DFT results

At the r2SCAN+rVV10 level, Cl$_6$InPaRb (P$\bar{3}$1c) shows a formation energy of -2.00 eV/atom.
At the r2SCAN+rVV10 level, KLaTiS4 (P21/m) shows a formation energy of -1.91 eV/atom.
At the r2SCAN+rVV10 level, Ba4Bi2O (I4mm) shows a formation energy of -1.73 eV/atom.
At the r2SCAN+rVV10 level, Tl5At2Cl3 (C2/m) shows a formation energy of -0.92 eV/atom.
At the DFT-r2SCAN level, P$_4$Pd$_2$Sr$_3$ (C2/m) shows a formation energy of -1.09 eV/atom.
According to r2SCAN+rVV10, Br$_3$CoLa$_6$Pt$_2$ (C2/m) has a formation energy of -1.27 eV/atom.
According to DFT-r2SCAN, Ag$_3$Ge$_2$SiY$_3$ (P$\bar{6}$2m) has a formation energy of -0.70 eV/atom.
According to r2SCAN+rVV10, GaPaTe (I4/mmm) has a formation energy of -0.70 eV/atom.
According to DFT-r2SCAN, HfV2Ni9 (P4/mmm) has a formation energy of -0.24 eV/atom.
At the r2SCAN+rVV10 level, CsAuCmTe$_3$ (Cmcm) shows a formation energy of -1.04 eV/atom.
According to DFT-r2SCAN, Ga$_5$Pt$_2$ (C2/c) has a formation energy of -0.46 eV/atom.
At the DFT-r2SCAN level, FeIr$_3$Ru$_4$ (Pmn2$_1$) shows a formation energy of -0.05 eV/atom.
At the DFT-r2SCAN level, La4Al5Br2 (Cmmm) shows a formation energy of -1.00 eV/atom.
According to DFT-r2SCAN, NiPd$_2$Y$_6$ (P2$_1$/c) has a formation energy of -0.46 eV/atom.
According to DFT-r2SCAN, CHoN$_2$O$_2$Tb (P3m1) has a formation energy of -2.43 eV/atom.
At the DFT-r2SCAN level, CsO$_4$Tc (Pnma) shows a formation energy of -1.86 eV/atom.